Computed values

Compound & Space group & System & Functional & Remark & Result \\
\hline
diamond cubic Si & Fd-3m & vacancy of Si next to interstitial H, charge -1, spin 1, about C3v symmetry, nucleus: H with 1 Si at 1.48 Å, part of the defect, 2.72 Å from the atom with the most spin & PBEsol on HSE06 geometries & the ground state is unsure & ¹H Fermi contact coupling -1.30 MHz; ¹H dipolar hyperfine coupling T (A∥ = a_iso + 2T) 0.46 MHz; net spin within the atom's Voronoi cell 0.072 electrons \\
hydroxyl-terminated wurtzite ZnO(0001) with bridging OH at a surface density of 5.6 nm⁻² & - & C atom (in C2H6Al; bonded to 3 H and Al; C-Al 1.96 Å) of reacted AlMe2Cl (split into C2H6Al (on O) and Cl (on Zn)), 0.92 nm⁻² coverage & r²SCAN ΔSCF on r²SCAN+rVV10 geometries & not checked against measurements; the slab has an unscreened polarization field; other products may be lower & C 1s binding energy shift relative to C bonded to 3 H and Al in gas-phase AlMe2Cl -3.61 eV; initial-state part of the C 1s shift (relative to C bonded to 3 H and Al in gaseous AlMe2Cl) -2.69 eV; final-state (screening) part of the C 1s shift (relative to C bonded to 3 H and Al in gaseous AlMe2Cl) -0.92 eV \\
Al(CH3)2BrCl adsorbed on Al-terminated Al3Ta(110) & - & - & rev-vdW-DF2 & - & d_min(Br–Al), adsorbate Br to surface Al 2.60 Å; d_min(Cl–Al), adsorbate Cl to surface Al 2.42 Å; intramolecular Al–Br bond length of the adsorbed species 2.49 Å; maximum Al–C bond distance in the adsorbate 1.96 Å; intramolecular Al–Cl bond length of the adsorbed species 2.32 Å \\
gaseous BMe2(NSi2H6) & - & name: (disilylamino)dimethylborane & ωB97M-V//ωB97X-D3(BJ) & - & energy change of the cation on relaxation from the neutral geometry -0.97 eV \\